DFT results

orthorhombic MgIr₄B₃ (space group No. 47) | r2SCAN | imaginary dielectric function ε_2 (interband only) at 3 eV: 15 | imaginary dielectric function ε_2 (interband only) at 5 eV: 11